DFT results

interstitial hydrogen near the interface between GeO2 and Ge(111), 1.2 Å into the amorphous GeO2 from interface 1, bonded to 1 O at charge +1, bonded to 1 O at charge -1 by HSE06 (remark: one site in one model; shallow levels aren't counted; the H stays a proton, with its electrons on the stack's own atoms) → charge state of lowest formation energy with E_F at the germanium valence band edge 1 e, stable charge state at the Ge CBM -1 e